Calculated properties

We ran DFT (r2SCAN) on a (100)-oriented film of Rh2InSn (slab thickness ca. 9 Å, Miller indices {110} in the underlying cubic lattice, Fe substitution at the outermost In positions) and found that its net spin moment is 0.52 μB/atom.

We ran DFT (LDA) on tetragonal ordered Ga0.4Al0.6Sb (I-4m2, #119) and found that its theoretical minimum direct band gap is 0.675 eV.

When the (001) surface of rutile MgF2 (P42/mnm) (13.8 Å film) is calculated with HSE12, the E_vac − E_CBM is 1.18 eV.

When monoclinic Ba3In2As2P2 (Cm, #8) is calculated with DFT (r2SCAN), the orientationally averaged effective hole mass (harmonic average) is 0.413 m₀ and the enthalpy of mixing ΔH_mix from the C2/m end members Ba3In2As4 and Ba3In2P4 is 2.495 meV atom⁻¹.